{"formula": "In2NbSn3Th3", "sg": "P63/mcm, No. 193", "xc": "r2SCAN", "magnetization M [μB/atom]": 0.00}